Simulation summary

AgAu3Zn2 [Cmmm], (010) surface, ending in Au over Zn by r2SCAN -> work function Φ 4.89 eV
V3Fe [Pm-3n], (110) surface, ending in half a plane of V over V and Fe by r2SCAN -> work function Φ 3.64 eV
Mg4PdAu3 [R-3m], (10-11)-oriented surface, a half layer of Au termination above Mg, Au, Mg and Pd by r2SCAN -> work function Φ 3.88 eV
PdBe5 [F-43m], (100)-oriented surface, 2 Be termination above Pd by r2SCAN -> work function Φ 4.79 eV
HoNiB4 [I4/mmm], (101)-oriented surface, a half layer of B termination above 4 B by r2SCAN -> work function Φ 5.44 eV
La3NiWO6S3 [P6_3/m], (10-10)-oriented surface, S termination above S and La by r2SCAN -> work function Φ 5.16 eV
Hf4BN3 [Pm-3m], (110)-oriented surface, a half layer of Hf2N2 termination above Hf2BN by r2SCAN -> work function Φ 2.53 eV
Ag3AuF12 [P-1], (010) surface, ending in half a plane of F over Ag2F2 by r2SCAN (remark: The work function lies outside the usual range, so it may be wrong) -> work function Φ 7.53 eV
YPt5Al2 [I4/mmm], (103)-oriented surface, Al termination above Pt by r2SCAN -> work function Φ 4.60 eV
Nb3VS6 [P6_322], (10-10)-oriented surface, a half layer of Nb2S4 termination above Nb2VS4 by r2SCAN -> work function Φ 4.44 eV
Th2Au [I4/mcm], (110)-oriented surface, a half layer of Th termination above 2 Th by r2SCAN -> work function Φ 3.08 eV
Yb3Pd2Ga9 [Immm], (011)-oriented surface, YbGa termination above Pd by r2SCAN -> work function Φ 3.46 eV
Nb5Si3 [I4/mcm], (101) surface, ending in half a plane of Si over Nb by r2SCAN -> work function Φ 4.11 eV
Heusler Ru2MnSi, (111)-oriented surface, Mn termination above Ru by r2SCAN -> work function Φ 4.20 eV
SrSn [Cmcm], (110)-oriented surface, Sr termination above Sn by r2SCAN -> work function Φ 1.93 eV
LaIrGe [I4_1md], (001)-oriented surface, La termination above Ge by r2SCAN -> work function Φ 2.24 eV